Simulation summary

- transition state of the gas-phase ligand exchange Co(CH2CHCH2)(CO)3 + SiH3N(CH3)2 → Co(N(CH3)2)(CO)3 + SiH3CH2CHCH2, triplet path: ωB97X-D3(BJ) r(Co–C) for the bond being broken 2.57 Å, breaking-bond Co-C MBO 0.25, r(Si–N) for the bond being broken 1.87 Å, breaking-bond Si-N MBO 0.68, incipient Co–N bond distance 2.05 Å, BO_Mayer(Co–N) of the forming bond 0.44
- product complex of the gas-phase reaction CoCp(CO)2 + Si(NH2)4 → Co(NHSi(NH2)3)(CO)2 + CpH, singlet; second reactant: a molecular model of an amino group; surface modeled: silicon nitride: ωB97X-D3(BJ) Co–C distance (bond broken in the reaction) 3.66 Å, MBO of the Co–C bond that breaks in the reaction 0.00, H–N distance (bond broken in the reaction) 2.69 Å, MBO of the H–N bond that breaks in the reaction 0.03, distance between the Co and N atoms that become bonded in the reaction 1.87 Å, Co-N MBO (bond formed on reaction) 0.69
- gaseous CoMe2⁺, triplet, cation of: dimethylcobalt: ωB97X-D3(BJ) centre-to-ligand Co–C distance 1.895 Å, bond angle ∠(C–Co–C) 80 deg
- gaseous Co(CO)2(NO)⁻, doublet, anion of: dicarbonyl(nitrosyl)cobalt: ωB97X-D3(BJ) centre-to-ligand Co–C distance 1.757 Å, Co–N interatomic distance 1.711 Å, bond angle ∠(C–Co–C) 100 deg, C-Co-N bond angle 130 deg
- gaseous Co(CO)2(NO)(NCMe), NCMe: acetonitrile: PBE0-D3(BJ) coordination bond length Co-C, central atom to ligand 1.802 Å, closest Co-N separation between the central atom and its ligands 1.682 Å, maximum Co-N distance between the central atom and its ligands 1.956 Å, IAO charge on the central Co 0.75 e, q_Bader(Co), central atom 0.81 e
- transition state of the gas-phase ligand exchange CoCp2 + AlCl3 → CoCpCl + AlCpCl2, doublet path, step 2 of 2: ωB97X-D3(BJ) (remark: spin-contaminated) Co–C distance (bond broken in the reaction) 2.44 Å, MBO of the Co–C bond that breaks in the reaction 0.42, Al–Cl distance (bond broken in the reaction) 2.21 Å, MBO of the Al–Cl bond that breaks in the reaction 0.78, distance between the Co and Cl atoms that become bonded in the reaction 2.36 Å, Co-Cl MBO (bond formed on reaction) 0.50
- gaseous Co(CO)2(NO)(NH3)⁻, doublet, anion of: amminedicarbonyl(nitrosyl)cobalt: ωB97X-D3(BJ) (remark: the ion is at best metastable) centre-to-ligand Co–C distance 1.756 Å, shortest centre–ligand Co–N bond distance 1.833 Å, longest centre–ligand distance r_max(Co–N) 2.275 Å, bond angle ∠(C–Co–C) 99 deg, smallest angle subtended at cobalt by its carbon and nitrogen neighbours 114 deg, θ_max(C–Co–N) 122 deg
- Co(CH2CHCH2)(CO)3 + CH3OH → Co(CH3O)(CO)3 + CH3CHCH2 TS (protolysis, gas phase), singlet path: ωB97X-D3(BJ) r(Co–C) for the bond being broken 2.17 Å, breaking-bond Co-C MBO 0.80, r(H–O) for the bond being broken 1.21 Å, breaking-bond H-O MBO 0.42, incipient Co–O bond distance 1.94 Å, BO_Mayer(Co–O) of the forming bond 0.53
- transition state of the gas-phase protolysis CoCp(CO)2 + CH3OH → Co(CH3O)(CO)2 + CpH, singlet path: ωB97X-D3(BJ) r(Co–C) for the bond being broken 2.33 Å, breaking-bond Co-C MBO 0.63, r(H–O) for the bond being broken 1.40 Å, breaking-bond H-O MBO 0.24, incipient Co–O bond distance 1.87 Å, BO_Mayer(Co–O) of the forming bond 0.57
- gaseous Co(CO)(NO)(NCMe)⁻, doublet, anion of: (acetonitrile)(carbonyl)(nitrosyl)cobalt: ωB97X-D3(BJ) (remark: the ion is at best metastable) centre-to-ligand Co–C distance 1.748 Å, shortest centre–ligand Co–N bond distance 1.737 Å, longest centre–ligand distance r_max(Co–N) 1.889 Å, smallest angle subtended at cobalt by its carbon and nitrogen neighbours 103 deg, θ_max(C–Co–N) 137 deg, bond angle ∠(N–Co–N) 120 deg